DFT results

We ran r2SCAN on mu-Ta7Ni6(10-11) (t_film = 4.2 Å) and found that its E_surf is 2.9 J m⁻².